| Formula | Space group | Case | Functional | Band gap by G0W0 from HSE06 [eV] | Least direct gap within one spin by G0W0 from HSE06 [eV] | Splitting of the conduction edge between the spins by G0W0 from HSE06 [eV] | Splitting of the valence edge between the spins by G0W0 from HSE06 [eV] | lab value |
|---|---|---|---|---|---|---|---|---|
| Ni2CdO3 | P-3m1 | start: HSE06 | G0W0 from HSE06 | 2.90 | 2.90 | 0.00 | 0.00 | - |
| InCrO3 | R3c | start: HSE06 | G0W0 from HSE06 | 3.80 | 4.07 | 0.07 | 1.40 | - |
| spinel MnO2 | - | start: HSE06 | G0W0 from HSE06 | 3.31 | 3.62 | 0.61 | 0.29 | MnO2 (β, P42/mnm): band gap 0.26 eV |
| 3R-CrAgO2 | - | start: HSE06 | G0W0 from HSE06 | 3.44 | 3.81 | 0.00 | 0.00 | band gap 1.68 eV |
| TaFe3O6 | P1 | start: HSE06 | G0W0 from HSE06 | 1.61 | 1.77 | 1.73 | 0.18 | - |
| NiAgF3 | R-3 | start: HSE06 | G0W0 from HSE06 | 5.31 | 5.32 | 0.08 | 0.00 | - |
| Fe2CoGeO6 | R3 | start: HSE06 | G0W0 from HSE06 | 2.85 | 3.60 | 1.54 | 0.67 | - |
| SnFeO2F2 | Pmn21 | start: HSE06 | G0W0 from HSE06 | 2.47 | 3.08 | 0.00 | 0.00 | - |
| AgMnF3 | R-3c | start: HSE06 | G0W0 from HSE06 | 4.81 | 4.90 | 0.00 | 0.00 | - |
| CrRbO2 | R-3m | start: HSE06 | G0W0 from HSE06 | 4.36 | 5.16 | 0.69 | 1.50 | - |
| FeSbO4 | I41md | start: HSE06 | G0W0 from HSE06 | 3.47 | 3.88 | 0.00 | 0.00 | - |
| Mn2Ge3O8 | C2/m | start: HSE06 | G0W0 from HSE06 | 4.55 | 4.56 | 0.00 | 0.00 | - |
| CdMn2O3 | Cc | start: HSE06 | G0W0 from HSE06 | 1.81 | 1.81 | 0.00 | 0.00 | - |
| CrFeO4 | I-4 | start: HSE06 | G0W0 from HSE06 | 2.02 | 2.02 | 1.33 | 1.94 | - |
| MnCuF4 | C2/m | start: HSE06 | G0W0 from HSE06 | 5.61 | 5.74 | 1.26 | 1.91 | - |
| Zn2FeO3 | Cmc21 | start: HSE06 | G0W0 from HSE06 | 1.32 | 1.40 | 0.00 | 0.00 | - |